Calculated properties

We ran GGA-PBEsol on tetragonal SiS2 (+2.25% strain along [110], no Poisson relaxation) and found that its computed VBM–CBM gap is 3.01 eV.
When CaAl2B2O7 in R32 is calculated with HSE, the computed VBM–CBM gap is 6.51 eV.
When V3Ru in Pm-3n is calculated with TPSS, the computed VBM–CBM gap is 0.00 eV.
We ran HSE on Ag5Cu3 in P4/mmm (-0.75% uniaxial strain along [110]) and found that its computed VBM–CBM gap is 0.00 eV.
When YNbSe4 in C2/c (+2% equibiaxial strain in (010), other strain components zero) is calculated with HSE, the computed VBM–CBM gap is 0.47 eV.
When ordered AlAs0.4Sb0.6 in R3m (lattice parameters set to Ga5As2Sb3 values) is calculated with WC, the computed VBM–CBM gap is 0.49 eV.
We ran HSE on Ti2HfBi in P4/mmm and found that its computed VBM–CBM gap is 0.00 eV.
When NaScO2 in R-3m (under 12 GPa) is calculated with HISS, the computed VBM–CBM gap is 0.00 eV.
We ran r2SCAN+D3(BJ) on Ge3Sn2S5Se5 in P3m1 (remark: doubtful: the gap is so narrow that the bands may be crossed or inverted) and found that its computed VBM–CBM gap is 0.13 eV.
When CsRbAl2S4 in C2 is calculated with DD-r2SCANH+SOC, the computed VBM–CBM gap is 5.77 eV.
When CsC2O2 in C2/m (-1.2% [010] uniaxial strain) is calculated with HSE, the computed VBM–CBM gap is 4.21 eV.
When La2NbVO8 in I-4m2 is calculated with HSE, the computed VBM–CBM gap is 4.97 eV.
We ran HSE on Li2InGaO4 in I-4 and found that its computed VBM–CBM gap is 3.94 eV.
We ran PBE0 on In4Al2PSb5 in P3m1 (remark: doubtful: the run may have ended in a false, metastable or unconverged electronic or spin state) and found that its computed VBM–CBM gap is 0.30 eV.
We ran HSE on YCuAg in C2/m and found that its computed VBM–CBM gap is 0.00 eV.
We ran DFT-LDA on alpha-SeO2 and found that its computed VBM–CBM gap is 3.45 eV.